* Pnma Rh2Si(010) with one adsorbed C atom per cell, 80 Å² surface cell: r²SCAN mean Rh-C bond length between added atoms and substrate 1.89 Å